Computed values

Within r2SCAN+rVV10, EuCsAsTe3 in P2_1/c, monoclinic (remark: the magnetic order is undecided) is found to have a net moment of 0.00 μB/atom.